{"formula": "Pca2_1 ZrO2 (001) slab in vacuum (4 cation layers)", "case": "polar axis c, with 1 × (F⁻ added on the positive face and O replaced by F on the negative face) per 27 Å² cell", "xc": "PBEsol on r²SCAN+rVV10 geometries", "remark": "not checked against measurements", "γ_surf (mean of both faces, relative to the crystal and free HF and H2O at 0 K) [J/m2]": 0.95, "relative energy (references: monoclinic P21/c bulk, free HF and free H2O, 0 K) [meV per cation]": 449.2, "E(parent bulk) − E(monoclinic P21/c bulk) [meV per cation]": 52.3, "vacuum level difference between the polar faces (positive minus negative) [eV]": -1.05}
{"formula": "freestanding (011)-oriented monoclinic HfO2 (P21/c) thin film with a thickness of 8 cation layers", "case": "with 4 H2O taken up on each face per 37 Å² cell", "xc": "r²SCAN+rVV10", "remark": "this method missed its lab check", "γ_surf (mean of both faces, relative to the crystal and free H2O at 0 K) [J/m2]": -0.54, "binding energy per adsorbed H2O relative to the pristine film (negative for favorable binding) [eV]": -1.465}